Crystal, Symmetry, Case, Functional, Remark, Result
mitrofanovite Pt3Te4, -, "Li_Pt center (next to 3 Pt and 3 Te), 1 out of 12", r²SCAN+SOC, -, density of states within about 0.4 eV of the Fermi energy 0.363 states/eV per atom
orthorhombic SrPtAgGa2, "Cmme, orthorhombic", "Cd_Ag center, 1 out of 6", PET-OMat-S (machine-learned potential), -, energy of substitution -0.02 eV
HfIrCu4, F-43m, "Co substituting for Ir, 1 in 4", r2SCAN, -, "length of lattice vector a 6.795 angstrom; doped-site bond distance d_avg, averaged over the 16 nearest neighbours 2.845 angstrom; change in cell volume per atom 0.103 %"
hexagonal Y5Si3, "P63/mcm, hexagonal", "Mn_Si center, 1 out of 12", HSEsol, -, density of states within about 0.4 eV of the Fermi energy 0.493 states/eV per atom; spin polarization near the Fermi level -7.13 %; total spin magnetic moment of the cell 1.642 μ_B; largest on-site spin moment 4.217 μ_B
tetragonal Ti4MnAu3, "P4/mmm, tetragonal", "Au_Ti[0] center (13-fold site), simulation box of 32 atoms", PBEsol, -, density of states within about 0.4 eV of the Fermi energy 0.957 states/eV per atom; spin polarization near the Fermi level 0.77 %
cubic Fr2ScTlBr6, "Fm-3m, cubic", "Tl_i[0] center, 30-atom simulation cell, with respect to the elemental phases", r2SCAN, -, E_form 2.08 eV
tetragonal Cu5SnAs, "P4/mmm, tetragonal", "P_As center, 1 out of 4", r2SCAN, -, "length of lattice vector a 4.019 angstrom; cell length c 6.235 angstrom; doped-site bond distance d_avg, averaged over the 8 nearest neighbours 2.349 angstrom; change in cell volume per atom -1.238 %"
triclinic Ir4Pt4CuNi5, "P-1, triclinic", -, r2SCAN, -, atomic volume 13.3 A^3/atom
rhombohedral MgSnSi2O6, "R3, rhombohedral", -, rev-vdW-DF2, doubtful, me* 1.53 m_e
tetragonal BaIrRhP2, "I-4m2, tetragonal", "V_Ba[0] center, simulation box of 25 atoms", PBEsol, -, density of states within about 0.4 eV of the Fermi energy 0.470 states/eV per atom
orthorhombic Ca3SiO, "Imma, orthorhombic", "Se_Si center, 1 out of 6", r²SCAN+rVV10+SOC, -, energy of substitution -0.69 eV
hexagonal SrPt3Si2, "P63/mmc, hexagonal", "Au_Pt center (7-fold site), 1 out of 18", SevenNet-0 (machine-learned potential), -, energy of substitution 0.99 eV